Calculated properties

[r2SCAN] Sr3ZnPtO6 (space group R-3c), neutral V_O defect, O-rich: defect formation energy = 3.26 eV